Within PBEsol on rescaled r2SCAN geometries, phosphorus interstitial migration in Ti (P6_3/mmc) (remark: not checked against measurements; reaching this path from the most stable site may cost more) is found to have a diffusion barrier in the (001) plane without zero-point correction of 0.48 eV and an E_m in the (001) plane (incl. r2SCAN ZPE) of 0.45 eV. Within RPBE on rescaled r2SCAN geometries, boron interstitial migration in TaSi2 (P6_222) (remark: not checked against measurements; by separate channels that join only at a higher energy) is found to have a diffusion barrier in the (001) plane without zero-point correction of 1.82 eV and an E_m in the (001) plane (incl. r2SCAN ZPE) of 1.79 eV. Fluorine interstitial migration in TiB2 (P6/mmm) was studied in r2SCAN meta-GGA (remark: not checked against measurements), where its diffusion barrier in the (001) plane without zero-point correction equals 1.21 eV and its zero-point-corrected activation energy for migration in the (001) plane equals 1.17 eV. Bromine interstitial migration in TiAl3 (I4/mmm) (at rest Br takes a site of Al and pushes that atom out) was studied in PBEsol on rescaled r2SCAN geometries (remark: not checked against measurements), where its diffusion barrier in the (001) plane without zero-point correction equals 0.91 eV and its E_m in the (001) plane (incl. r2SCAN ZPE) equals 0.91 eV. Within PBEsol on rescaled r2SCAN geometries, oxygen interstitial migration in ZrB2 (P6/mmm) (remark: not checked against measurements) is found to have a diffusion barrier in the (001) plane without zero-point correction of 0.98 eV and an E_m in the (001) plane (incl. r2SCAN ZPE) of 0.95 eV.